Calculated properties

Crystal & Space group & System & Functional & Density of states within about 0.4 eV of the Fermi energy [states/eV per atom] \\
\hline
Ga$_{3}$AgBa & I4mm & neutral Ba vacancy defect, 25-atom cell & r²SCAN+D4+SOC & 0.416 \\